Computed values

Task: estimate the r2SCAN meta-GGA result for a Ga atom (bonded to 4 O; 3.80 Å from the defect) at an O vacancy (charge 0; the missing O was bonded to 2 In and 1 Zn; nearest metals Zn at 1.7 Å, In at 1.8 Å, In at 2.2 Å, Zn at 2.7 Å and Zn at 3.1 Å) in amorphous InGaZnO4 (remark: such values missed their lab check; a learned potential made the glass).
Answer: ⁷¹Ga quadrupole coupling C_Q (eQV_zz/h) 14.0 MHz and electric field gradient asymmetry parameter 0.76

Q: What does rev-vdW-DF2//r2SCAN+rVV10 give for SiH3 adsorbed on OH-terminated amorphous SiO2 (4.1 OH nm⁻²) (molecular adsorption, coverage 0.69 nm⁻²) (remark: the same calculation in r2SCAN+rVV10 missed its lab check; one small patch, and a learned potential made the glass; the surface is metastable, as it has a lower form)?
A: The electronic adsorption energy ΔE_ads, exothermic negative is -0.35 eV.